BLYP predicts that NbFeCoSi (F4̄3m) has a magnetic moment of 0.5 μB/atom. LDA gives TaMoS₃Te (P3m1) a magnetic moment of 0.0 μB/atom. DD-r2SCANH gives CrSbF₆ (R3̄) a magnetic moment of 0.4 μB/atom. r²SCAN gives OsTlCl₆ (R3̄m) a magnetic moment of 0.0 μB/atom. r2SCAN+rVV10 predicts that YCo₂SiSb (I4mm) has a magnetic moment of 0.3 μB/atom. HSE06 gives Sr2IrRuFe2Pb4 (C222) a magnetic moment of 0.7 μB/atom. HISS gives WIrTiAl (F4̄3m) a magnetic moment of 0.5 μB/atom. AM05 gives HfV₂O (Cmmm) a magnetic moment of 0.0 μB/atom.